First-principles data

compound	symmetry	case	functional	remark	result
MoNi7	P-6m2	-	LDA	-	density of states within about 0.2 eV of the Fermi level 1.090 states/eV per atom
In3S4	Cmmm	-3% [010] uniaxial strain	HSE06	-	density of states within about 0.2 eV of the Fermi level 0.120 states/eV per atom
Cu2IrAl3	P4/mmm	-	PBEsol	-	density of states within about 0.2 eV of the Fermi level 0.333 states/eV per atom
Re2CrMn3	R-3m	-	TM	-	density of states within about 0.2 eV of the Fermi level 0.754 states/eV per atom
NiCu2Al3	P4/mmm	using the AuCu2Al3 cell parameters	OFR2	-	density of states within about 0.2 eV of the Fermi level 0.308 states/eV per atom
CoCuBi	F-43m	-	HSEsol	-	density of states within about 0.2 eV of the Fermi level 0.341 states/eV per atom; spin polarisation near the Fermi level -11.39 %; largest spin moment on one atom 1.972 μB
K2TiN2	P-3m1	-1.2% biaxial strain in the (0001) plane	r²SCAN	-	density of states within about 0.2 eV of the Fermi level 0.438 states/eV per atom; energy relative to the unstrained cell 3.199 meV/atom; mean in-plane stress, positive in tension -2.325 GPa
Pb7Bi2	P-31m	(0001)-plane biaxial strain: -1.6%	MVS	doubtful: the k-mesh, or the interpolation on it, may be too coarse	density of states within about 0.2 eV of the Fermi level 0.632 states/eV per atom